We ran r2SCAN on Zn5Cu5Hf2 (space group Pmmm) and found that its mean Bader basin volume (Hf) is 15.8 Å³, its mean Bader basin volume (Cu) is 13.8 Å³ and its mean Bader basin volume (Zn) is 13.9 Å³.